formula, space group, functional, shear modulus [GPa], Young's modulus [GPa]
Na₃Fe₃Te₂O₁₂, #230, r2SCAN+U, 51, 130
GeSi5, C2, r2SCAN+rVV10, 49, 123